DFT results

SiH<sub>3</sub>Cl* → SiH<sub>2</sub>Cl* + H* step on Si-terminated CoSi<sub>2</sub>(111) at a CH<sub>2</sub>CHCH<sub>2</sub> precoverage of 6.3 nm⁻², 1.12 nm² cell by harmonic transition-state theory on optB88-vdW//rev-vdW-DF2 (remark: the same calculation in rev-vdW-DF2 missed its lab check on clean surfaces' barriers; the surface itself rearranges; the barrier may be too high, as the path starts above the reactants' lowest state; the layer rearranges into a higher form than its reference, and a lower one may exist; the search may have missed a lower arrangement of the layer; a lower path may have been missed; DFT didn't follow the whole path) -> log10 of the forward rate constant in s⁻¹ (200 °C) -11.7, log10 of the forward rate constant in s⁻¹ (300 °C) -7.8, log10 of the forward rate constant in s⁻¹ (400 °C) -5.0
the reaction CHNH2* → CHNH* + H* on Si-terminated Mo5Si3(110) by harmonic transition-state theory on optB88-vdW//rev-vdW-DF2 (remark: the same calculation in rev-vdW-DF2 missed its lab check on barriers) -> log10 of the forward rate constant in s⁻¹ (200 °C) 2.3, log10 of the forward rate constant in s⁻¹ (300 °C) 4.3, log10 of the forward rate constant in s⁻¹ (400 °C) 5.7, log10 of the backward rate constant in s⁻¹ (300 °C, per site at unit coverages) -0.7
dissociation of adsorbed CH<sub>3</sub>CH into adsorbed CH<sub>2</sub>CH and H on Rh(100) by harmonic transition-state theory on r²SCAN+rVV10//rev-vdW-DF2 (remark: the same calculation in rev-vdW-DF2 missed its lab check on barriers) -> log10 of the forward rate constant in s⁻¹ (200 °C) 8.1, log10 of the forward rate constant in s⁻¹ (300 °C) 8.9, log10 of the forward rate constant in s⁻¹ (400 °C) 9.4, log10 of the backward rate constant in s⁻¹ (300 °C, per site at unit coverages) 5.1
reaction Zr(CH3O)(MeCp)2(CH3)* → Zr(CH3O)(MeCp)2(CH2)* + H* on Al-terminated D023-ZrAl3(110) by harmonic transition-state theory on optB88-vdW//rev-vdW-DF2 (remark: the same calculation in rev-vdW-DF2 missed its lab check on barriers) -> log10 of the forward rate constant in s⁻¹ (200 °C) 6.3, log10 of the forward rate constant in s⁻¹ (300 °C) 7.4, log10 of the forward rate constant in s⁻¹ (400 °C) 8.2, log10 of the backward rate constant in s⁻¹ (300 °C, per site at unit coverages) 1.4, log10 of the reaction probability per collision from the gas (300 °C) -0.5
the reaction NiCp(NO)* → Ni(Cp)* + NO* on Ni-terminated δ-Ni2Si(100) (axes b < a < c) by harmonic transition-state theory on rev-vdW-DF2 (remark: this method missed its lab check on barriers; an adsorbate's ring lies on the surface, and has nearly left its metal) -> log10 of the forward rate constant in s⁻¹ (200 °C) 7.7, log10 of the forward rate constant in s⁻¹ (300 °C) 8.8, log10 of the forward rate constant in s⁻¹ (400 °C) 9.5
the reaction AlH(Cp)* → AlH* + (Cp)* on Al/Ir-terminated IrAl(110) by harmonic transition-state theory on optB88-vdW//rev-vdW-DF2 (remark: the same calculation in rev-vdW-DF2 missed its lab check on barriers; an adsorbate's ring lies on the surface, and has nearly left its metal; only an estimate, as no saddle converged) -> log10 of the forward rate constant in s⁻¹ (200 °C) 6.6, log10 of the forward rate constant in s⁻¹ (300 °C) 7.9, log10 of the forward rate constant in s⁻¹ (400 °C) 8.7
reaction AlH3(N(CH3)3)* → AlH3* + N(CH3)3* on Al/Ni-terminated NiAl(110) precovered with 3.0 (EtCp) per nm², 1.64 nm² cell by harmonic transition-state theory on r²SCAN+rVV10//rev-vdW-DF2 (remark: the same calculation in rev-vdW-DF2 missed its lab check on clean surfaces' barriers; the layer rearranges into a higher form than its reference, and a lower one may exist; only an estimate, as no saddle converged; may be too fast, as any rise to the separated fragments isn't counted) -> log10 of the forward rate constant in s⁻¹ (200 °C) 5.9, log10 of the forward rate constant in s⁻¹ (300 °C) 7.0, log10 of the forward rate constant in s⁻¹ (400 °C) 7.7
reaction HfCp2NCl* → HfCp2N* + Cl* on Hf/N-terminated HfN(100) by harmonic transition-state theory on rev-vdW-DF2 (remark: this method missed its lab check on barriers) -> log10 of the forward rate constant in s⁻¹ (200 °C) 3.1, log10 of the forward rate constant in s⁻¹ (300 °C) 4.7, log10 of the forward rate constant in s⁻¹ (400 °C) 5.9